{"formula": "gas-phase dissociation TaCl3(OMe)⁺ → TaCl2(OMe)⁺ + Cl", "xc": "ωB97M-V//ωB97X-D3(BJ)", "remark": "not checked against measurements", "energy change on dissociation at 0 K [eV]": 4.70}
{"formula": "the reaction Mo(CH2CHCHCH2)3* → Mo(CH2CHCHCH2)2* + CH2CHCHCH2* on Mo(110)", "xc": "rev-vdW-DF2", "remark": "this method puts whole depositions too far uphill", "energy change of the surface reaction, each species adsorbed on its own [eV]": -0.90}
{"formula": "the reaction Hf(CH2)* → Hf* + CH2* on Hf/N-terminated HfN(100)", "xc": "optB88-vdW//rev-vdW-DF2", "remark": "the same calculation in rev-vdW-DF2 missed its lab check; the program warned about an electronic state", "transition-state energy relative to the adsorbed reactant [eV]": 1.92}
{"formula": "alpha-aluminum(III) oxide", "sg": "R-3c", "case": "point defect Hf_Al, charge state q = 0, spin S = 1/2, defect density 1×10²⁰ cm⁻³", "xc": "r²SCAN + T-matrix and Boltzmann transport", "remark": "this method missed its lab check; leaves out scattering by the defect's spin or reorientation", "mode-averaged phonon-defect scattering rate at 2 THz with only the interatomic force constants (IFCs) perturbed [ns⁻¹]": 0.27, "mode-averaged phonon-defect scattering rate at 3 THz with only the interatomic force constants (IFCs) perturbed [ns⁻¹]": 1.3, "mode-averaged phonon-defect scattering rate at 4 THz with only the interatomic force constants (IFCs) perturbed [ns⁻¹]": 4.4, "mode-averaged phonon-defect scattering rate at 6 THz with only the interatomic force constants (IFCs) perturbed [ns⁻¹]": 39, "mode-averaged phonon-defect scattering rate at 8 THz with only the interatomic force constants (IFCs) perturbed [ns⁻¹]": 100, "mode-averaged phonon-defect scattering rate at 12 THz with only the interatomic force constants (IFCs) perturbed [ns⁻¹]": 120}
{"formula": "CH3C adsorbed on Co(0001)", "xc": "rev-vdW-DF2", "minimum adsorbate–surface C–Co distance [Å]": 1.87, "carbon–carbon bond length in the adsorbate [Å]": 1.49, "intramolecular C–H bond length of the adsorbed species [Å]": 1.10}
{"formula": "amorphous SiO2 with an areal fluorine density of 4.1 atoms/nm²", "case": "etch step (*O)2SiF2 + HF(g) → (*O)SiF3 + *OH (HF breaking the Si-O back bond), Si site with initial bond lengths Si-F 1.56, 1.58 Å and Si-O 1.60, 1.61 Å, breaking the 1.61 Å bond, 1.45 nm² cell", "xc": "r²SCAN+rVV10", "remark": "not checked against measurements; one patch of a glass that a learned potential made; one site of one small amorphous model; the surface is metastable, as it has a lower form", "E_ads = E(surface + reactant) − E(surface) − E(reactant) [eV]": -0.35, "E_rxn (product minus isolated reactants) [eV]": -0.39}
{"formula": "Cl-covered Pt(111) (0.9 Cl atoms per nm² on the terrace)", "case": "etch step *PtCl2 + *Cl → PtCl3(g) (the Pt is an adatom, and takes Cl from the terrace), in-plane supercell area: 1.07 nm2", "xc": "rev-vdW-DF2//r²SCAN+rVV10", "remark": "not checked against measurements; a higher saddle may lie on the way; its electronic state is in doubt; the open-shell product is less sure", "effective barrier including desorption, defined as the largest rise from any state to a later state [eV]": 3.78}
{"formula": "fluorinated wurtzite ZnO(10-10), with 11.9 F per nm²", "case": "reaction Zn(OiPr)* + F* → Zn vacancy + ZnF(OiPr)(g) at a top Zn atom (originally bonded to 4 F and 1 O), 1.34 nm² cell", "xc": "ωB97M-V//r²SCAN+rVV10", "remark": "not checked against measurements; the surface is metastable, as it has a lower form", "desorption energy of the volatile etch product [eV]": 3.31}
{"formula": "Te + I system (two neutral atoms in free space)", "case": "lowest electronic state found, unrestricted calculation", "xc": "scalar-relativistic r²SCAN", "net number of unpaired electrons at 0.35 Å": 3, "net number of unpaired electrons at 0.4 Å": 3, "net number of unpaired electrons at 0.45 Å": 1, "net number of unpaired electrons at 0.5 Å": 1, "net number of unpaired electrons at 0.6 Å": 3, "net number of unpaired electrons at 0.7 Å": 3}
{"formula": "atomic Al adsorbed on Al-terminated θ-CuAl2(001) precovered with 8.2 N per nm²", "case": "periodic surface cell of 1.46 square nanometres", "xc": "r²SCAN+rVV10//rev-vdW-DF2", "remark": "the same calculation in rev-vdW-DF2 missed its lab check on clean surfaces; the surface itself rearranges; the layer rearranges into a higher form than its reference, and a lower one may exist; an adsorbed atom has sunk below the surface; the search may have missed a lower arrangement of the layer; may include a further rebuilding of the surface", "ΔEf (reference: Al(s)) [eV]": -0.45, "coverage-induced change in adsorption energy from the clean surface (positive if weaker) [eV]": -0.62}
{"formula": "amorphous oxide with a metal composition of In:Ga:Zn = 2:1:1", "case": "O atom (bonded to 1 In and 2 Ga; 3.17 Å from the defect) at an O vacancy holding two H (charge 0; as two H on metals; the missing O was bonded to 4 In; nearest metals In at 1.9 Å, In at 2.4 Å, In at 2.6 Å, In at 3.5 Å and In at 3.6 Å)", "xc": "HSE06 on r²SCAN geometries", "remark": "such values missed their lab check; a learned potential made the glass; includes a lasting rearrangement of the glass", "¹⁷O QCC (C_Q) [MHz]": 5.57}
{"formula": "gas-phase reaction SiCl3(CH2CH2CH3) + Si(O)(OSiH3)3 → SiCl3(CH2CH2CH2) + Si(OH)(OSiH3)3", "case": "second reactant: a molecular model of a non-bridging oxygen, which is an Si-O radical; surface modeled: silica", "xc": "CCSD(T)//ωB97X-D3(BJ)", "remark": "not checked against measurements", "enthalpy change of the reaction at 298 K [kJ mol⁻¹]": -90.7}
{"formula": "an adlayer of atomic Cl on N/Ti-terminated TiN(100)", "case": "1.07 nm² cell", "xc": "optB88-vdW//rev-vdW-DF2", "remark": "not checked against measurements; at best metastable in rev-vdW-DF2; a forced packing, past saturation", "average formation energy per adsorbate with respect to Cl2 gas, 12.1 adsorbates/nm² [eV]": -1.60}
{"formula": "dissociation of gaseous Mg(OH)2 into Mg(OH) and OH", "xc": "CCSD(T)//ωB97X-D3(BJ)", "remark": "not checked against measurements", "BDE(0 K) [eV]": 4.74}
{"formula": "α-AlF3(11-20)", "case": "ligand transfer F* + TiCl4 → Cl* + TiFCl3, which hands Cl to a top Al atom (originally bonded to 5 F), 1.39 nm² cell", "xc": "r²SCAN+rVV10", "ZPE correction to ETS (referenced to separated reactants) [eV]": 0.04, "difference in zero-point vibrational energy between the separated products and the separated reactants [eV]": -0.01}
{"formula": "wurtzite GaN", "sg": "P63mc", "case": "Si on N's site, net spin 1 μB at charge +4 and 0 μB at charge +3, in a metastable form at charge +4", "xc": "HSE06", "remark": "it has rearranged away from the named sites; one charge is never the lowest (negative U); the same atoms are lower as another defect; an unsure charge correction; such barriers missed their lab check, and real ones can be far lower", "Marcus electron-capture barrier, q = +4 [eV]": 1.39, "height of the crossing point above the initial-state minimum in the configuration coordinate diagram, hole capture at q = +3 [eV]": 0.00, "Marcus barrier for valence-band hole capture by the +3 charge state [eV]": 0.00}
{"formula": "[MnF2(H2O)4]+ in aqueous media", "case": "high-spin octahedral, S = 2", "xc": "ωB97M-V/SMD//B3LYP-D4 with no outer waters", "manganese–fluorine Wiberg bond order (WBO)": 0.55, "smallest WBI between Mn and a coordinated water molecule": 0.21, "max. WBI(Mn–OH2)": 0.22}
{"formula": "(Sc, H) co-doped rutile TiO2 (1 Ti-site Sc and 1 interstitial H in 16 f.u.)", "case": "lowest-energy config. found, stress = 0, SG P1, ideal rutile axes, a ≤ b", "xc": "LDA", "remark": "not checked against measurements; the rutile cell can't hold a distortion that may lower it; functionals disagree on how polar it is; the cell is polar, so this may be a frozen ferroelectric's response; undoped rutile TiO2 comes out much too soft; includes local shifts around the defects", "ionic polarisation (point-charge model, formal valences) [μC cm⁻²]": 3.8}
{"formula": "(100) surface of β-ZrF4", "case": "reaction Zr(PMe3)2* + 4 F* → Zr vacancy + ZrF4(PMe3)2(g) at a top Zr atom (originally bonded to 6 F), in-plane supercell area: 1.54 nm2", "xc": "rev-vdW-DF2//r²SCAN+rVV10", "remark": "not checked against measurements; a state may be metastable", "desorption energy of the volatile etch product [eV]": 2.85}
{"formula": "clean W(100)", "case": "one impact of a neutral 8 eV He atom, incident along the normal, on a line that passes 1.08 Å from W at the top and 1.44 Å from W 1.5 Å below the top, slab at 0 K, at the moment of the greatest force on the projectile", "xc": "RPBE on r²SCAN geometries", "remark": "not checked against measurements; one trajectory, not a mean", "potential energy change ΔE_pot from the resting slab and far-off projectile [eV]": 4.83}
{"formula": "beta-trisilicon tetranitride", "case": "point defect Y_Si, spin magnetic moments of 2 and 1 μB in charge states +1 and 0, respectively", "xc": "HSE06 + one-dimensional multiphonon theory", "remark": "it has rearranged away from the named sites; such values missed their lab check badly, and real capture can be far faster", "hole trapping cross-section at 300 K, direct multiphonon mechanism, trap charge 0 before capture [cm²]": 3e-16, "hole trapping cross-section at 150 K, direct multiphonon mechanism, trap charge 0 before capture [cm²]": 3.9e-16, "hole trapping cross-section at 450 K, direct multiphonon mechanism, trap charge 0 before capture [cm²]": 2.6e-16, "Cp (300 K, direct multiphonon capture, defect charge q = 0 before capture) [cm³/s]": 3.4e-09, "thermal activation energy of σp near 300 K, hole capture by the defect in charge state 0 [eV]": -0.01}
{"formula": "gas-phase reaction Sc(OtBu)3 → Sc(OtBu)2 + OtBu", "xc": "PBE0-D3(BJ)", "remark": "not checked against measurements", "DH_298 (bond dissociation enthalpy) [kJ mol⁻¹]": 460.1, "reaction entropy at 298 K and 1 bar [J/(mol K)]": 162}
{"formula": "gas-phase dissociative electron attachment e⁻ + Fe(dmbd)(CO)2 → Fe(CO)2⁻ + dmbd", "case": "dmbd: 2,3-dimethylbutadiene", "xc": "PBE0-D3(BJ)//ωB97X-D3(BJ)", "remark": "not checked against measurements; a ground state's spin is unsure", "Eth (thermochemical, 0 K) [eV]": 1.03}
{"formula": "amorphous InGaZnO4 (cooled at 270 K/ps)", "case": "H atom (neighbours In at 1.92 Å (which has 3 O), In at 1.93 Å (4 O); nearest O at 2.59 and 2.63 Å) at an O vacancy holding one H (charge 0; as H on metal; the missing O was bonded to 2 In and 1 Zn; nearest metals In at 1.8 Å, In at 2.0 Å, In at 2.6 Å, Ga at 3.2 Å and Ga at 3.3 Å)", "xc": "HSE06 on r²SCAN geometries", "remark": "not checked against measurements; a learned potential made the glass; this form is never the stable one in HSE06", "one-third of the trace of the ¹H hyperfine tensor [MHz]": 59.5, "¹H hyperfine coupling tensor principal component (smallest in magnitude) [MHz]": 56.5, "middle eigenvalue of the ¹H hyperfine matrix (ordered by magnitude) [MHz]": 57.0, "largest-magnitude principal value of the ¹H hyperfine tensor [MHz]": 64.9}
{"formula": "wurtzite GaN with Yb on 33.3% of the cation sites", "case": "stress-free, one quasi-random Ga32Yb16N48 cell, single domain", "xc": "LDA", "remark": "not checked against measurements", "piezoelectric constant e33 [C m⁻²]": 1.91, "piezoelectric constant e31 [C m⁻²]": -0.62, "piezoelectric constant e15 [C m⁻²]": -0.32, "e31,f [C m⁻²]": -1.71}
{"formula": "the reaction Ta(CH3CH(CH2)CH3)F4* → Ta(CH3C(CH2)CH3)F4* + H* on Al-terminated Al3Ta(110)", "xc": "harmonic transition-state theory on RPBE//rev-vdW-DF2", "remark": "the barrier may be too low, as DFT didn't follow the whole path", "log10 k_fwd (s⁻¹) at 200 °C": 7.4, "log10 k_fwd (s⁻¹) at 300 °C": 8.4, "log10 k_fwd (s⁻¹) at 400 °C": 9.1, "log10(k_rev/s⁻¹) at 300 °C, per site at unit coverages": 11.5}
{"formula": "Ru(0001), with a quarter layer of O in hcp hollows (2×2)", "case": "reaction Ru(EtCp)2 → C14H17Ru* + H* (by C-H scission, on the surface's metal atoms; Ru(EtCp)2 = bis(ethylcyclopentadienyl)ruthenium), 1.01 nm² cell", "xc": "RPBE//r²SCAN+rVV10", "remark": "r2SCAN+rVV10 missed its lab check on barriers", "transition-state energy referenced to the reactants at infinite separation [eV]": 1.12}
{"formula": "gas-phase reaction Rh(EtCp)(chd) → Rh(chd) + EtCp", "case": "chd: 1,3-cyclohexadiene", "xc": "a collision-limit estimate on ωB97M(2)//PBE0-D3(BJ) with Lindemann falloff", "remark": "not checked against measurements; far from the other functionals; a structure keeps a stray imaginary mode", "log₁₀ kub (s⁻¹), upper bound at T = 300 °C and p(N2) = 100 Pa": -23.1}
{"formula": "gaseous Se(SH)", "case": "name: (sulfanyl)selenium", "xc": "PBE0-D3(BJ)//ωB97X-D3(BJ)", "remark": "not checked against measurements; a ground state's spin is unsure", "IE_ad [eV]": 9.06}
{"formula": "electron ionization of gaseous MoCl(CO) with neutral loss of MoCl to leave CO⁺ and 2 free electrons", "xc": "PBE0-D3(BJ)//ωB97X-D3(BJ)", "remark": "not checked against measurements", "Eth (thermochemical, 0 K) [eV]": 15.55}
{"formula": "COS on unpassivated CoSi2(111), Si-Co-Si trilayer-terminated", "case": "adsorbed as the whole molecule, 0.91 per square nanometre", "xc": "r²SCAN+rVV10", "remark": "at best metastable, as a reacted form is lower in r2SCAN+rVV10", "distortion energy of the surface on adsorption [eV]": 0.14, "ΔE_def of the adsorbate [eV]": 3.30, "adsorbate-surface interaction energy E_int at the adsorbed geometry [eV]": -4.78, "non-local van der Waals contribution to the adsorption energy [eV]": -0.30, "change in zero-point vibrational energy on adsorption [eV]": 0.01, "highest harmonic ν̃ of the adsorbate [cm-1]": 1207}
{"formula": "surface reaction chd(ads) → cyclo[CH2CHCHCHCHCH](ads) + H(ads) on Rh(111)", "case": "chd: 1,3-cyclohexadiene", "xc": "harmonic transition-state theory on RPBE//rev-vdW-DF2", "remark": "the saddle is mainly another motion than the bond's breaking", "log10 k_fwd (s⁻¹) at 200 °C": 10.0, "log10 k_fwd (s⁻¹) at 300 °C": 10.5, "log10 k_fwd (s⁻¹) at 400 °C": 10.9, "log10(k_rev/s⁻¹) at 300 °C, per site at unit coverages": 5.6, "log10 of the fraction of gas-phase collisions with the surface that lead to reaction at 300 °C": -1.7}